Simulation summary

| formula | symmetry | system | theory | remark | result |
|---|---|---|---|---|---|
| HfZrS2Te2 | - | Cl_S center (next to 2 Hf and 1 Zr) in a sheet, 1 in 12 | r²SCAN | - | calculated E_LUMO − E_HOMO 0.000 eV |
| α-MoTe2 | - | v_Mo^{0} center, under +1% of biaxial strain in the (0001) plane, 24-atom cell | r2SCAN+rVV10 | - | calculated E_LUMO − E_HOMO 0.000 eV |
| Sn5S2Se3 | C2/m, monoclinic | As_S center, 1 in 6 | PW91 | - | calculated E_LUMO − E_HOMO 0.000 eV |
| delafossite CuInO2 | R-3m, rhombohedral | Si_In center, 1 in 7 | PBE | - | calculated E_LUMO − E_HOMO 0.000 eV |
| HCaOCl | P63mc, hexagonal | P_O center, 25% P | HSE06+D3(BJ) | - | calculated E_LUMO − E_HOMO 0.000 eV |
| MgGeN2 | R3m, rhombohedral | N_i^{0} center, 28-atom cell | LAK | - | calculated E_LUMO − E_HOMO 0.583 eV |
| GeS | R3m, rhombohedral | Bi_Ge center, under -3% of biaxial strain in the (0001) plane, 1 in 16 | PBEsol | doubtful: it relaxed to a cell whose proportions differ from the given one's by over 8% | calculated E_LUMO − E_HOMO 0.000 eV |
| GaNbS2Se2 | Pm, monoclinic | - | r²SCAN | - | calculated E_LUMO − E_HOMO 0.187 eV |
| WMoS3Se | P3m1, trigonal | Fe_Mo center, 1 in 4 | PBE+D3(BJ) | - | calculated E_LUMO − E_HOMO 0.000 eV |
| InGa3Sb4 | P-43m, cubic | Cd_Ga center, 1 in 12 | PBEsol | - | calculated E_LUMO − E_HOMO 0.000 eV |
| Si8C5Ge3 | P-4 | neutral C vacancy (site 4 of 4), 32-atom cell | PBEsol | - | calculated E_LUMO − E_HOMO 0.000 eV |
| PbCdTe2 | R-3m, rhombohedral | v_Pb^{0} center, 28-atom cell | PBEsol0 | - | calculated E_LUMO − E_HOMO 0.862 eV |
| Pb2SeTe | P-1, triclinic | Pb_Te^{0} center (site 2 of 2), 24-atom cell | PBEsol | - | calculated E_LUMO − E_HOMO 0.000 eV |
| MgSn5O6 | Cm, monoclinic | v_O^{0} center (site 2 of 3), 36-atom cell | LDA | - | calculated E_LUMO − E_HOMO 0.178 eV |
| Sb2STe2 | P3m1, trigonal | - | PBEsol+D3 | - | calculated E_LUMO − E_HOMO 0.000 eV |
| WMo3S8 | Pmm2, orthorhombic | v_Mo^{0} center (site 2 of 3), 24-atom cell | PBE+D3(BJ) | doubtful: the moment doesn't fit the electron count, so bands are partly filled on this k-mesh | calculated E_LUMO − E_HOMO 0.000 eV |
| cubic GaSb | - | Sn_Ga center, 25% Sn | WC | - | calculated E_LUMO − E_HOMO 0.000 eV |
| Si2GeO6 | C2, monoclinic | N_O center (site 1 of 3), 16.7% N | HSE06 | - | calculated E_LUMO − E_HOMO 2.891 eV; net spin magnetic moment per cell 1 Bohr magnetons; largest on-site spin moment 0.602 Bohr magnetons |
| MnFe2Al | R-3m, rhombohedral | v_Fe^{0} center, 32-atom cell | LDA | doubtful: the moment doesn't fit the electron count, so bands are partly filled on this k-mesh | calculated E_LUMO − E_HOMO 0.000 eV |
| Pb2Bi2Te5 | P-3m1, trigonal | Pb_i^{0} center, 36-atom cell | r²SCAN | - | calculated E_LUMO − E_HOMO 0.000 eV |
| CaY2Te2Se2 | P2/m, monoclinic | As_Se center, 1 in 8 | r²SCAN | - | calculated E_LUMO − E_HOMO 0.625 eV |
| B2PN | P-4m2, tetragonal | O_P center, 1 in 8 | PBEsol | - | calculated E_LUMO − E_HOMO 0.000 eV |
| In2GaAsSb2 | Pmn21, orthorhombic | - | LDA | - | calculated E_LUMO − E_HOMO 0.000 eV |
| Ge3N4 | I-43d, cubic | v_Ge^{0} center, 28-atom cell | HSE06@PBE | - | calculated E_LUMO − E_HOMO 1.236 eV; net spin magnetic moment per cell 4 Bohr magnetons; largest on-site spin moment 0.259 Bohr magnetons |
| WSTe | P-6m2 | neutral S vacancy, under -1.2% of biaxial strain in the (0001) plane, 24-atom cell | LDA | - | calculated E_LUMO − E_HOMO 0.000 eV |
| In4Sb3P | P-43m, cubic | Zn_In center, 25% Zn | PBE | - | calculated E_LUMO − E_HOMO 0.000 eV |
| Ga3AlAs2Bi2 | P3m1, trigonal | - | PBE | - | calculated E_LUMO − E_HOMO 0.000 eV |
| Ga3As2Sb | P3m1, trigonal | C_As center (site 2 of 2), 5.56% C | PBEsol | - | calculated E_LUMO − E_HOMO 0.000 eV |
| GaAs | I-4m2, tetragonal | Si_Ga center, under +3% of biaxial strain in the (001) plane, 1 in 16 | PBEsol | - | calculated E_LUMO − E_HOMO 0.000 eV |
| rhombohedral Sb2Te3 | - | under +2% of biaxial strain in the (0001) plane | HSE06@PBE | doubtful: the step to a band edge, which was taken from another method's bands, may not hold here | calculated E_LUMO − E_HOMO 0.000 eV |
| tetradymite-type Sb2SeTe2 | - | - | r2SCAN+D4 | doubtful: the k-points may have missed a band edge, or a crossing of bands | calculated E_LUMO − E_HOMO 0.070 eV |
| GeSiCSn | P3m1 | neutral Si vacancy (next to 1 C), 32-atom cell | PBEsol | doubtful: the moment doesn't fit the electron count, so bands are partly filled on this k-mesh | calculated E_LUMO − E_HOMO 0.000 eV |